Computed values

Formula  Space group  System  Functional  Result
tetragonal Pt4 Ti3  I4/mmm  -  PBEsol  near-Fermi-level density of states (DOS, window half-width ≈ 0.2 eV) 0.781 states/eV per atom; Voigt–Reuss–Hill shear modulus 62.35 GPa; VRH-averaged elastic modulus E 169.1 GPa; C11 226.1 GPa; C12 195.8 GPa; C13 151.3 GPa
orthorhombic Cu3 Pd1 Sr4  Pmm2  -  MACE-MPA-0 (machine-learned potential)  K0 28 GPa
cubic Au2 Ga1 Mg1  Fm-3m  biaxially strained by +1.6% in the (001) plane  r²SCAN+D4  theoretical band gap 0.00 eV
monoclinic C4 O2 Se4  P21/c  -  PBEsol+D3(BJ)  mh* (harmonic average over directions) 4.211 m0
orthorhombic MnAl6  -  shear strain of +3.6% between the [001] and [100] directions  HISS  near-Fermi-level density of states (DOS, window half-width ≈ 0.4 eV) 0.206 states/eV per atom
hexagonal Ga1 Pd3  P63/mmc  -  HISS  mean atomic volume 14.7 Å³/atom
tetragonal Ni5 Pt4  I4/m  -  PBEsol  mean atomic volume 12.8 Å³/atom
Ti4VN4  I4/m  -  PET-OMat-S (machine-learned potential)  mean atomic volume 10.3 Å³/atom